Task: estimate the G0W0@ωB97X-D3(BJ)//ωB97X-D3(BJ) result for gaseous InMe2(OAc) (name: (acetato)dimethylindium) (remark: not checked against measurements).
Answer: electron binding energy of occupied level 8, numbered downward from the highest with degenerate levels taken together 14.3 eV, electron binding energy of occupied level 9, numbered downward from the highest with degenerate levels taken together 15.8 eV, electron binding energy of occupied level 10, numbered downward from the highest with degenerate levels taken together 16.0 eV, electron binding energy of occupied level 11, numbered downward from the highest with degenerate levels taken together 18.2 eV, electron binding energy of occupied level 12, numbered downward from the highest with degenerate levels taken together 21.7 eV and electron binding energy of occupied level 13, numbered downward from the highest with degenerate levels taken together 21.8 eV